First-principles data

Formula  System  Theory  Remark  Result
α-cristobalite SiO2(101) surface with 4.9 single silanol groups per nm²  band of the symmetric Mo-Cl stretch of Cl bonded to Mo (mixed with the skeletal bend at Mo bonded to two Cl, N and two O; one mode per cell) at the reacting site after the step O-MoOCl3* + NH3 → O-MoOCl2(NH2)* + HCl (earlier: MoOCl4 binds at O-H and loses Cl as HCl), 1.6 nm² surface cell  r²SCAN+rVV10  such values missed their lab check in r2SCAN+rVV10; the product may have lower forms; less sure, as it couples to atoms that were held  harmonic wavenumber 349 cm-1; harmonic wavenumber with D in place of H 345 cm-1
hydroxylated MgO(111) at a bridging-OH coverage of 13.1 per nm²  band of the symmetric Hf-N stretch of N bonded to two C and Hf (one mode per cell) at the reacting site after the step O-H* + Hf(NMe2)4 → O-Hf(NMe2)3* + HNMe2, 0.9 nm² surface cell  r²SCAN+rVV10  such values missed their lab check in r2SCAN+rVV10; the product may have lower forms; less sure, as it couples to atoms that were held  harmonic wavenumber 515 cm-1